First-principles data

Formula & System & Method & Remark & Molecular adsorption energy (negative if bound) [eV] \\
\hline
pristine Ru(0001) & (cyclopentadienyl)tris(dimethylamido)hafnium adsorbed on a full inhibitor layer of butanethiol (bound by BuSH → C4H9S* + ½ H2; 5.7 per nm²), in-plane cell area 1.57 nm² & rev-vdW-DF2//r2SCAN+rVV10 & not checked against measurements & -0.59 \\
dried amorphous SiO2, with strained, exposed Si and 1.4 free OH per nm² & Si3H8 adsorbed, 1.45 nm² cell & ωB97M-V//r2SCAN+rVV10 & not checked against measurements; one patch of a glass that a learned potential made; the slab has a lower form & -0.66 \\
pristine Mo(110) & MoCl5 adsorbed on a full inhibitor layer of trichloro(propyl)silane (bound by Si(nPr)Cl3 → SiC3H7* + 3 Cl*; 2.0 per nm²), less one molecule per cell,, in-plane cell area 1.54 nm² & r2SCAN+rVV10 & not checked against measurements; the inhibitors move aside, over an unknown barrier; the reference layer relaxed to a lower form & -5.50 \\
pristine (100) surface of TiN & MoO2Cl2 adsorbed on a full inhibitor layer of bis(dimethylamino)dimethylsilane (bound by SiMe2(NMe2)2 → SiC4H12N* + C2H6N*; 1.1 per nm²), less one molecule per cell,, in-plane cell area 1.78 nm² & r2SCAN+rVV10 & not checked against measurements; its electronic state is in doubt & -5.17 \\
amorphous Si3N4 with 4.3 NH2 and 4.3 NH per nm² & (cyclopentadienyl)tris(dimethylamido)hafnium adsorbed on a full inhibitor layer of pivalic acid (bound by tBuCOOH + NH2* → C5H9O2* + NH3; 3.4 per nm²), 1.16 nm² cell & rev-vdW-DF2//r2SCAN+rVV10 & not checked against measurements; one patch of a glass that a learned potential made; the slab has a lower form & -0.67 \\
amorphous Al2O3 with 7.2×10¹⁴ OH/cm² & MoCl5 adsorbed on a full inhibitor layer of benzenethiol (bound by PhSH + OH* → C6H5S* + H2O; 2.7 per nm²), less one molecule per cell,, in-plane cell area 1.11 nm² & HSE06-D3(BJ)//r2SCAN+rVV10 & not checked against measurements; one patch of a glass that a learned potential made; the slab has a lower form & -1.86 \\
amorphous HfO2 with 6.7 OH per nm² & H2O adsorbed on a full inhibitor layer of hexamethyldisilazane (bound by SiMe3(NHSiMe3) + H* → SiC3H9* + SiC3H11N; 2.5 per nm²), 1.19 nm² cell & r2SCAN+rVV10 & this method missed its lab check on layers' densities and losses; one patch of a glass that a learned potential made & -1.01 \\
pristine W(110) & tetrakis(ethylmethylamido)hafnium adsorbed on a full inhibitor layer of acetic acid (bound by AcOH → C2H3O2* + ½ H2; 7.4 per nm²), less one molecule per cell,, in-plane cell area 1.48 nm² & rev-vdW-DF2//r2SCAN+rVV10 & not checked against measurements & -0.49 \\
amorphous Ta2O5 with 4.7×10¹⁴ OH/cm² & HfCl4 adsorbed on a full inhibitor layer of bis(dimethylamino)dimethylsilane (bound by SiMe2(NMe2)2 + H* → SiC4H12N* + C2H7N; 3.1 per nm²), in-plane cell area 1.27 nm² & ωB97M-V//r2SCAN+rVV10 & not checked against measurements; one patch of a glass that a learned potential made; the slab has a lower form & -0.49 \\